Computed values

pentlandite-type Co<sub>8</sub>RuS<sub>8</sub> | DFT-r2SCAN | density of states at the Fermi level: 0.33 per eV per atom
HoAl<sub>3</sub> (Pm-3m, no. 221) | DFT-r2SCAN | density of states at the Fermi level: 0.27 per eV per atom
Mg2Ag6Sn (C2/m) | DFT-r2SCAN | density of states at the Fermi level: 0.25 per eV per atom
ScTaNi4Al2 (P4/mmm) | DFT-r2SCAN | density of states at the Fermi level: 0.63 per eV per atom
Sr2YPt4Ge3 (P-4m2) | DFT-r2SCAN | density of states at the Fermi level: 0.40 per eV per atom
ScRuGe2 (Pbam) | DFT-r2SCAN | density of states at the Fermi level: 0.43 per eV per atom
Ir<sub>2</sub>Zn<sub>2</sub>Ga (P4/mbm, no. 127) | DFT-r2SCAN | density of states at the Fermi level: 0.28 per eV per atom
Ba2MnInSe5 (Cmc21) | r2SCAN+rVV10 | density of states at the Fermi level: 0.29 per eV per atom
Tl2CoCr2Se6 (C2/m) | DFT-r2SCAN | density of states at the Fermi level: 0.32 per eV per atom
CoTi<sub>3</sub>Se<sub>6</sub> (R-3, no. 148) | DFT-r2SCAN | density of states at the Fermi level: 0.44 per eV per atom
Cr<sub>2</sub>PdPt<sub>5</sub> (Pbam, no. 55) | DFT-r2SCAN | density of states at the Fermi level: 1.24 per eV per atom
Ti2NiSb (P21/m) | DFT-r2SCAN | density of states at the Fermi level: 0.84 per eV per atom
Zn<sub>2</sub>Ga<sub>3</sub>Al<sub>2</sub> (Immm, no. 71) | DFT-r2SCAN | density of states at the Fermi level: 0.30 per eV per atom
Li<sub>2</sub>Si (R-3m, no. 166) | DFT-r2SCAN | density of states at the Fermi level: 0.17 per eV per atom
CaAuGa (Pnma, no. 62) | DFT-r2SCAN | density of states at the Fermi level: 0.41 per eV per atom
Pd<sub>3</sub>Bi<sub>2</sub>Te<sub>2</sub> (C2/m, no. 12) | DFT-r2SCAN | density of states at the Fermi level: 0.27 per eV per atom
Cu<sub>5</sub>Si<sub>2</sub>Se<sub>7</sub> (C2, no. 5) | DFT-r2SCAN | density of states at the Fermi level: 0.46 per eV per atom
Mg<sub>2</sub>CoSn<sub>2</sub> (P2<sub>1</sub>/m, no. 11) | DFT-r2SCAN | density of states at the Fermi level: 0.43 per eV per atom
FeCl3F4 (P-1) | r2SCAN+U+rVV10 | density of states at the Fermi level: 0.27 per eV per atom
Rb<sub>2</sub>AgCuCl<sub>6</sub> (I4/mmm, no. 139) | r2SCAN+U+rVV10 | density of states at the Fermi level: 0.17 per eV per atom
Er<sub>4</sub>Pt<sub>9</sub>Al<sub>24</sub> (P-1, no. 2) | DFT-r2SCAN | density of states at the Fermi level: 0.19 per eV per atom
Gd5Pt2In4 (Pbam) | DFT-r2SCAN | density of states at the Fermi level: 0.51 per eV per atom
La<sub>3</sub>ScAl<sub>8</sub> (P3m1, no. 156) | DFT-r2SCAN | density of states at the Fermi level: 0.64 per eV per atom
SrCo<sub>2</sub>P<sub>4</sub> (I4/mmm, no. 139) | DFT-r2SCAN | density of states at the Fermi level: 0.44 per eV per atom